Computed values

[r2SCAN molecular dynamics] Si (space group Fd-3m, No. 227), Si PKA, bonded to 4 Si, 144-atom cell at 0 K, kicked along [-0.6 1 -0.49], 18° from pointing at a bonded neighbour, on a line that passes 0.7 Å from the Si atom 2.2 Å ahead, one trajectory after a recoil of 14.3 eV: time of the highest potential energy = 83.8 fs, distance of the struck atom from its site (at the highest potential energy) = 1.14 Å, closest Si-Si approach in the cell = 1.67 Å